Within DFT (r2SCAN), a Ga atom (bonded to 4 O; 3.77 Å from the defect) at interstitial H (charge -1; as a hydroxyl; nearest metals Zn at 2.3 Å, In at 2.6 Å, Ga at 2.7 Å, In at 2.8 Å and Ga at 2.8 Å) in a-InGaZnO (In:Ga:Zn = 1:1:4) (remark: not checked against measurements; a learned potential made the glass; it may ionize in a larger cell; metals trap two of the electrons, and in HSE06 such forms are almost never as stable as charge +1; without the cell's charged background, about 0.2 eV higher per unit of positive charge; with the core hole its sign may differ) is found to have a Ga 1s binding energy shift in the initial-state approximation, relative to the Ga mean in the pristine film of -0.12 eV and a Ga 1s binding energy shift without final-state effects, relative to the same atom in the absence of the defect of -0.03 eV.

Within RPBE//r2SCAN+rVV10, the reaction ethanedithiol → C2H5S2* + H* (ethanedithiol = 1,2-ethanedithiol) on clean tungsten (110) surface (1.13 nm² periodic slab model) (remark: not checked against measurements) is found to have a reaction energy to the adsorbed products, relative to the separated reactants of -2.96 eV.

the aqueous cleavage of the Ge-H bond of Ge(SiH3)3-H (a cluster model of SiGe) by OH⁻ (3 further explicit waters, etchant at 1 mol/L, direct path with no adduct) was studied in LC-ωPBE-D3(BJ)/SMD//B3LYP-D4 (remark: this method missed its lab check; ωB97M-V's barriers for Ge and SiGe are far above those from measured etch rates), where its maximum Gibbs energy rise from the reactants or any minimum to a later transition state at 25 °C equals 130.2 kJ mol⁻¹ and its log10(k_Eyring/s⁻¹) per bond at 25 °C with 1 mol/L etchant equals -10.0.

Within CCSD(T)-corrected RPA+rSE//r2SCAN+rVV10, NH3 adsorbed on β-Si3N4(10-10) with 4.5 NH2 and 4.5 NH per nm² (coverage 0.76 per nm², intact) (remark: not checked against measurements) is found to have a binding energy to the surface (negative if bound) of -0.35 eV.

Within RPBE//rev-vdW-DF2, HCN adsorbed on CN-precovered Ir(111) with 6.8 CN per nm² (periodic surface cell of 1.03 square nanometres) (remark: the same calculation in rev-vdW-DF2 missed its lab check on clean surfaces; the search may have missed a lower arrangement of the layer) is found to have a ΔE_ads (negative for stable adsorption) of -0.75 eV and a change in adsorption energy relative to the clean surface (positive = weaker binding) of -0.08 eV.

the (11-25) twin boundary in WC-type MoP was studied in DFT (PBEsol) (remark: not checked against measurements; may not be converged), where its interfacial work of separation equals 3.19 J/m².

Within a mean-field microkinetic model on rev-vdW-DF2 (worse than guessing on published processes), Mo thermal ALD process Mo(CH2CHCHCH2)3/1,3-cyclohexadiene on Mo(110) (doses: 10 Pa for 2 s then 100 Pa for 10 s, with 5 s purges, chd: 1,3-cyclohexadiene) (remark: this model missed its lab check; the precursor already loosens a ligand as it lands; the model has no sink for the precursor's carbon, so any that stays limits growth; no growth of Mo, with solid C favoured; that may be false, as this functional puts deposition too far uphill) is found to have a net growth per cycle of molybdenum at a deposition temperature of 100 °C of 0.00 atoms/nm², a net growth per cycle of molybdenum at a deposition temperature of 300 °C of 0.00 atoms/nm² and a net growth per cycle of molybdenum at a deposition temperature of 400 °C of 0.00 atoms/nm².

An O atom (bonded to 2 Ga and 2 Zn; to 2 Ga and 1 Zn without the defect; 2.56 Å from the defect) at an O vacancy holding one H (charge -1; as H on metal; the missing O was bonded to 1 In and 2 Ga; nearest metals Ga at 1.7 Å, Ga at 1.8 Å, In at 2.5 Å, Ga at 3.4 Å and Zn at 3.4 Å) in a-InGaZnO4 (cooling rate 270 K/ps) was studied in HSE06 on r2SCAN geometries (remark: such values missed their lab check; a learned potential made the glass; metals trap two of the electrons, and in HSE06 such forms are almost never as stable as charge +1; includes a lasting rearrangement of the glass), where its ¹⁷O quadrupole coupling constant (C_Q) equals 3.51 MHz.